[r2SCAN molecular dynamics] a-HfO2 carrying 6.7 OH nm⁻², 3.3 nm⁻² of which were then replaced by Cl, recoil ejection of HfCl2 from the surface, kick along the outward normal to the group HfCl2 as a whole with ligands that it shared with its neighbours, which has 5 Hf-O and 2 Cl-Hf bonds to the surface and whose Hf lies 3.39 Å below the highest atom, 1.19 nm² cell at 0 K, one trajectory after a recoil of 19.18 eV, the departing fragment being the kicked atoms with any ligands that hung on them, less any that have broken away (remark: may be off, as the trajectory didn't conserve energy well; a learned potential made the glass): spin moment integrated in the departing fragment's atomic spheres at 14.8 fs = 0.00 μB, spin moment integrated in the departing fragment's atomic spheres at 29.8 fs = 0.00 μB, spin moment integrated in the departing fragment's atomic spheres at 46.3 fs = 0.00 μB, spin moment integrated in the departing fragment's atomic spheres at 67.3 fs = 0.00 μB, spin moment integrated in the departing fragment's atomic spheres at 88.3 fs = 0.00 μB, spin moment integrated in the departing fragment's atomic spheres at 112.3 fs = 0.00 μB
[r2SCAN molecular dynamics] α-quartz SiO2(0001) with 9.7 geminal silanols per nm², recoil ejection of Si(OH)2 from the surface, kick along the outward normal to the group Si(OH)2 as a whole, which has 2 Si-O bonds to the surface and whose Si lies 1.00 Å below the highest atom, 1.44 nm² cell at 0 K, one trajectory after a recoil of 17.04 eV, the departing fragment being the kicked atoms with any ligands that hung on them, less any that have broken away (remark: may be off, as the trajectory didn't conserve energy well): spin moment integrated in the departing fragment's atomic spheres at 7.45 fs = 0.00 μB, spin moment integrated in the departing fragment's atomic spheres at 16.48 fs = 0.00 μB, spin moment integrated in the departing fragment's atomic spheres at 26.6 fs = 0.00 μB, spin moment integrated in the departing fragment's atomic spheres at 42.45 fs = 0.00 μB, spin moment integrated in the departing fragment's atomic spheres at 72.28 fs = 0.00 μB, spin moment integrated in the departing fragment's atomic spheres at 119.58 fs = 0.00 μB